Crystal, Symmetry, Method, Remark, Mixing enthalpy with respect to I4/mmm HfIr₂Ga and I4/mmm ZrIr₂Ga [meV/atom]
orthorhombic intermetallic HfZrIr₄Ga₂, "Cmmm, No. 65", SCAN, doubtful: it includes the strain energy of another functional's geometry, 0.614